Simulation summary

formula, space group, case, functional, remark, result, experiment
ordered In0.5Ga0.5S, -, "Cd_Ga defect in a sheet, 1 in 9", r²SCAN, doubtful, electron affinity (EA) 5.9 eV, -
WC-type tantalum nitride, -, "(11-20) slab, 8.8 Å film", GGA-PBE, -, work function Φ 4.4 eV, "TaN (phase not stated): work function 4.3 eV (film, approximate, gate metal)"
ordered Sn0.25Ge0.5Si0.25O2, "C2, no. 5", -, r²SCAN, -, volume per atom 15 Å³ per atom, -
LaTaO4 (lanthanum tantalate), "C2/c, no. 15", "(010) slab, 17.1 Å film", MACE-MPA-0+D3(BJ) (machine-learned potential), -, surface energy 1.4 J m-2, -
CaGa2, "P6_3/mmc, no. 194", "(11-20) slab, 9.0 Å film", GGA-PBE, -, mean nearest-neighbour (NN) spacing 2.791 Å; distance between the top and bottom atomic planes of the slab 7.127 Å; shortest interatomic distance d_min 2.630 Å, -
Au, Fm-3m, "(111) surface, 12.0 Å film", WC, doubtful: it includes the strain energy of another functional's geometry, surface energy 1.0 J m-2, Au (Fm-3m): mean surface energy 1.4 J/m² (solid-vapor)
orthorhombic tridymite (silica), "C222_1, no. 20", "(110) slab, 8.8 Å film", HSE06@PBE, -, calculated bandgap 4.6 eV, bulk SiO2 (phase not stated): band gap 9.0 eV (300 K)
ordered KCl0.6Br0.4, "C2/m, no. 12", -, PET-OMat-S (machine-learned potential), -, B0 15 GPa, -
BiSbSeTe2, "P2/m, no. 10", -, PBEsol+D3(BJ), doubtful: it includes the strain energy of another functional's geometry, formation energy -0.2 eV/atom, -
InCu3O2, R-3m, "Cl substituting for O, 1 in 8", GGA-PBEsol, -, DOS within ~0.4 eV of EF 0.185 states/eV per atom, -
fcc iridium, -, "O_i (q = 0) defect, 27-atom cell", GGA-PBEsol, -, DOS within ~0.4 eV of EF 0.908 states/eV per atom, -
MgSn3O4, "I4mm, no. 107", -, MACE-MPA-0+D3(BJ) (machine-learned potential), -, formation energy -1.7 eV/atom, -